Simulation summary

crystal & space group & case & theory & density of electronic states g(E) within roughly 0.2 eV on either side of the Fermi level [states/eV per atom] \\
\hline
WCo2Ni & I4/mmm & (100) surface, 9.0 Å film & r²SCAN+rVV10 & 1.297 \\